Calculated properties

Formula & Space group & Theory & Highest magnetic moment on any atom [μB] & Magnetization [T] & Modulus of the electron spin polarization P(E$_F$) [%] & min(E$_{non}$-FM) − E$_{FM}$ [meV per magnetic atom] \\
\hline
PtNi$_4$La & Cmmm & r2SCAN & 0.56 & 0.23 & 54 & 25 \\